Computed values

* KSr2LaSe4 [P2/m]: r2SCAN+rVV10 number of 3p electrons per potassium atom in filled states 6.0, occupied K 3p band center relative to the valence band maximum -12.51 eV, number of 5d electrons per lanthanum atom in filled states 1.7, number of 4f electrons per lanthanum atom in filled states 0.2, occupied La 4f band center relative to the valence band maximum -1.03 eV, number of 4p electrons per selenium atom in filled states 5.2
* Ba3ZnON2 [P4/mmm]: r²SCAN elastic modulus c11 98.6 GPa, elastic modulus c12 35.5 GPa, elastic modulus c13 41.7 GPa, elastic modulus c33 155 GPa, elastic modulus c44 20.5 GPa, elastic modulus c66 37.7 GPa
* CaLiP3O9 [P-1]: r²SCAN E above hull 0.0 meV per atom, cohesive energy per atom 5.44 eV atom⁻¹, ρ_calc 2.84 g cm⁻³
* C2H3InO5 [I-42d]: r2SCAN+rVV10 energy separation ΔE to the next valence band 0.00 eV
* NH4AgCl3 [P-4m2]: r²SCAN number of 3p electrons per chlorine atom in filled states 5.6, DOS-weighted average of E − EF over occupied Cl 3p states -2.32 eV
* Y3NiGa2Al3 [P-62m]: r²SCAN number of 4d electrons per yttrium atom in filled states 2.1, DOS-weighted average of E − EF over occupied Y 4d states -2.21 eV, number of 3d electrons per nickel atom in filled states 8.9, DOS-weighted average of E − EF over occupied Ni 3d states -2.11 eV, number of 4s electrons per gallium atom in filled states 1.1, DOS-weighted average of E − EF over occupied Ga 4s states -6.66 eV
* RuNb2Zr [Immm]: r²SCAN worst-axis resistivity scaling figure of merit ρ0 × λ 17.7 ×10⁻¹⁶ Ω m²
* AgKSO4 [P31c]: r²SCAN CBM effective mass 0.61 m₀
* C10H8Br2N2Pb [C2/c]: r2SCAN+rVV10 pressure coefficient of the band gap dE_g/dP -245 meV/GPa, calculated volumetric deformation potential of the energy gap 2.69 eV, calculated derivative of the smallest direct gap with respect to ln V 2.69 eV, incompressibility K 11.0 GPa
* Zn6NiBa2 [P-3m1]: r²SCAN interband ε2 at 3 eV 8.0, interband ε2 at 5 eV 4.3
* FeTlBr4 [I4_1/amd]: r2SCAN+U+rVV10 shifted to the HSE06 gap n(E ⊥ c) at 589 nm 2.10, refractive index at 589 nm for light polarized along c 2.19
* AmAl2Se4 [Cccm]: r2SCAN+rVV10 CBM effective mass 0.59 m₀
* Hf3Zr3NiBi2 [P-62m]: r²SCAN average Hf Bader charge 0.87 e, average Zr Bader charge 1.00 e, average Ni Bader charge -2.25 e, average Bi Bader charge -1.68 e
* Cu2BaSb2 [C2/m]: r²SCAN plasma frequency 3.72 eV, root-mean-square Fermi velocity 7.36 ×10⁵ m/s, product of electrical resistivity ρ and carrier mean free path λ 27.3 ×10⁻¹⁶ Ω m², plasma frequency along the direction where it is lowest 2.36 eV, Drude plasma energy (maximum over directions) 4.72 eV, ρλ product along the best axis 18.5 ×10⁻¹⁶ Ω m²
* ordered Sr0.5Ca0.5Ag [P4/mmm]: r²SCAN plasma frequency 5.71 eV, root-mean-square Fermi velocity 6.71 ×10⁵ m/s, product of electrical resistivity ρ and carrier mean free path λ 11.1 ×10⁻¹⁶ Ω m², plasma frequency along the direction where it is lowest 5.29 eV, Drude plasma energy (maximum over directions) 5.91 eV, ρλ product along the best axis 10.7 ×10⁻¹⁶ Ω m²
* EuRbCl3 [R3c]: r2SCAN+rVV10 europium site moment 6.85 Bohr magnetons
* V4Y3PrO16 [C222]: r²SCAN effective electron mass in the a direction 1.0 m₀, c-axis electron effective mass 1.4 m₀, electron m* (∥ b) 1.4 m₀
* Sb3O4F [P2/c]: r²SCAN number of 2p electrons per fluorine atom in filled states 5.6, occupied F 2p band center relative to the valence band maximum -3.93 eV
* AuCu4La2Si3 [P-4m2]: r²SCAN L* value 75, a* coordinate in CIELAB color space 4, CIE 1976 b* coordinate -1, chroma (C*ab) 4
* Tc2CaF11 [I4/mcm]: r²SCAN mean atomic volume 14.4 A^3/atom
* K4UPu3O12 [Immm]: HSE calculated band gap Eg 2.18 eV
* TiS [Pnma]: r²SCAN (remark: metallic, and in good metals electrons carry most of the heat) Pugh's ratio B/G 1.62, longitudinal wave speed cL 7.41 km/s, shear-wave speed cs 4.31 km/s, mean acoustic wave velocity 4.78 km/s, Debye temperature (ΘD) 575 K, glass limit of κ_lat 1.5 W/m-K
* Ba2LaAl2As4 [C2/m]: r2SCAN+rVV10 average interband ε₂ between 800 and 2500 nm 5.2
* CH8BLiN2O [C2/c]: r2SCAN+rVV10 mean Li Bader volume 3.2 Å³, mean B Bader volume 3.8 Å³, mean C Bader volume 3.9 Å³, mean O Bader volume 17.1 Å³, mean N Bader volume 16.6 Å³, mean H Bader volume 7.1 Å³